Cd2Zn2S3Se (P3m1) | GLLB-SC | hole mass (harmonic mean over directions) 0.443 m_e
CsRbH2 (P4/mmm, #123) | WC+SOC | hole mass (harmonic mean over directions) 0.423 m_e
SnGe2SiO8 (Cmm2, #35), under biaxial strain of +2% in the (001) plane, other dimensions fixed | vdW-DF-cx | hole mass (harmonic mean over directions) 1.477 m_e
Ge2N2O (Imm2, #44), +3% [010] uniaxial strain | GLLB-SC | hole mass (harmonic mean over directions) 1.161 m_e
Zn2GaAl3O8 (Cm, #8), ε_biax = -1.5% in the (010) plane | PBE+D4 (remark: doubtful) | hole mass (harmonic mean over directions) 1.507 m_e
InGa3O6 (Cm, #8), ε_biax = +3.6% in the (100) plane | GGA-PBE (remark: doubtful) | hole mass (harmonic mean over directions) 0.602 m_e
Pb2CaI6 (P3m1, #156) | LDA | hole mass (harmonic mean over directions) 0.690 m_e
Sn2GeSiO8 (Pmmm, #47), ε_biax = +2% in the (100) plane | r²SCAN | hole mass (harmonic mean over directions) 1.658 m_e | energy relative to the unstrained cell 8.434 meV/atom | mean in-plane stress, positive in tension 6.596 GPa
SbBO3 (P21/m, #11) | GGA-PBE | hole mass (harmonic mean over directions) 2.096 m_e
Cu2TaNbS6 (Pmc21, #26), +1.6% [010] uniaxial strain, lateral dimensions fixed | GGA-PBE | hole mass (harmonic mean over directions) 4.027 m_e | energy relative to the unstrained cell 0.750 meV/atom | uniaxial stress, positive in tension 0.871 GPa
Ca4PdO6 (R-3c, #167), ε_biax = -3.6% in the (0001) plane | r²SCAN | hole mass (harmonic mean over directions) 1.867 m_e | energy relative to the unstrained cell 25.49 meV/atom | mean in-plane stress, positive in tension -9.132 GPa
Na6Cl5I (Cmmm, #65) | LDA (remark: doubtful) | hole mass (harmonic mean over directions) 1.260 m_e
rutile HfO2 (P42/mnm, #136), under biaxial strain of +1.6% in the (001) plane, other dimensions fixed | rSCAN | hole mass (harmonic mean over directions) 2.029 m_e
Ba2SnTiO6 (P4mm, #99), sheared by +1.5% between the [001] and [100] axes | LDA (remark: doubtful) | hole mass (harmonic mean over directions) 1.086 m_e
KSrCO3F (P-6m2), +0.75% uniaxial strain along [0001] | GGA-PBEsol (remark: doubtful) | hole mass (harmonic mean over directions) 1.790 m_e
Cs2NaYCl6 (Fm-3m) | GGA-PBEsol (remark: doubtful) | hole mass (harmonic mean over directions) 1.906 m_e
rutile SnO2 (P42/mnm, #136), under biaxial strain of +1.6% in the (001) plane, other dimensions fixed | GGA-PBE | hole mass (harmonic mean over directions) 1.311 m_e | energy relative to the unstrained cell 6.584 meV/atom | mean in-plane stress, positive in tension 5.009 GPa
vacancy-ordered double perovskite Cs2SnCl6, ε_biax = +2.4% in the (001) plane | GGA-PBEsol (remark: doubtful) | hole mass (harmonic mean over directions) 1.761 m_e
InAl3N4 (Cm, #8), -1.5% [010] uniaxial strain | LAK (remark: doubtful) | hole mass (harmonic mean over directions) 1.105 m_e
KSbO3 (R-3, #148) | GGA-PBE (remark: doubtful) | hole mass (harmonic mean over directions) 4.180 m_e
SrAl2ZrO6 (Imm2, #44), ε_biax = +1.6% in the (001) plane | GGA-PBE | hole mass (harmonic mean over directions) 1.299 m_e | energy relative to the unstrained cell 4.517 meV/atom | mean in-plane stress, positive in tension 4.430 GPa
Sc3InN4 (R-3m, #166) | GGA-PBEsol | hole mass (harmonic mean over directions) 0.388 m_e
BaSrTi2O6 (Fm-3m, #225) | GGA-PBE (remark: doubtful) | hole mass (harmonic mean over directions) 1.115 m_e
PbGe3SSe3 (R3m) | GGA-PBEsol | hole mass (harmonic mean over directions) 0.256 m_e